Computed values

PBE0-D3(BJ)//ωB97X-D3(BJ) gives the gas-phase dissociative electron attachment e⁻ + Ga(OEt)2 → Ga(OEt) + OEt⁻ (remark: not checked against measurements) a thermochemical threshold Eth(0 K) of -0.02 eV.
transition-state theory on r²SCAN+rVV10 gives a single Co adatom on one pseudomorphic layer of Au grown on Ru(0001) (remark: not checked against measurements; the added element's arrangement is assumed; only a scale, as the barrier is under 3 kT) a jump rate per path along the easiest diffusion direction at 100 °C of 1.9e+11 s⁻¹, a jump rate per path along the easiest diffusion direction at 250 °C of 3.9e+11 s⁻¹ and a jump rate per path along the easiest diffusion direction at 400 °C of 5.9e+11 s⁻¹.
rev-vdW-DF2 predicts that the band of the C-C stretch of CH bonded to two C (the 2nd highest in wavenumber of 3 such; one mode per cell) at the reacting site after the step OH* + aniline → NHPh* + H2O on hydroxylated monoclinic HfO2(-111), with 2.3 terminal OH and 2.3 bridging OH per nm² (1.3 nm² cell) (remark: not checked against measurements; the product may have lower forms) has an infrared band strength per cell for out-of-plane polarisation of 0.0 km/mol.
ωB97M-V/C-PCM//B3LYP-D4 predicts that the aqueous cleavage of the Ge-H bond of Ge(GeH3)2(SiH3)-H (a cluster model of SiGe) by F⁻ (3 further explicit waters, etchant at 1 mol/L, direct path with no adduct) (remark: this method missed its lab check) has a free energy of the pre-reaction complex with respect to the isolated reactants at 25 °C of 46.2 kJ mol⁻¹, a transition-state Gibbs energy with respect to the separated reactants at 25 °C (Ge-F bond forming, Ge-H bond breaking, hydrogen transfer) of 176.3 kJ mol⁻¹ and a relative free energy of the product complex (PC) at 25 °C, with the sum of the isolated reactants set to zero of 62.4 kJ mol⁻¹.